Simulation summary

According to r2SCAN+rVV10, C6H14N2 [P21/c] has a per-atom electron population of the occupied C(2p) states of 3.0, an occupied C 2p band centre relative to the VBM of -5.53 eV, a per-atom electron population of the occupied H(1s) states of 0.7, an occupied H 1s band centre relative to the VBM of -5.48 eV, a per-atom electron population of the occupied N(2p) states of 3.4 and an occupied N 2p band centre relative to the VBM of -3.95 eV.